crystal, space group, method, remark, energy of mixing from Bi2Te3 and Bi2Se3 in the R-3m structure [meV/atom]
rhombohedral Bi4Te5Se, "R3m, rhombohedral", r2SCAN+D3(BJ), doubtful: the cell and its end members may not have kept one structure, 10.92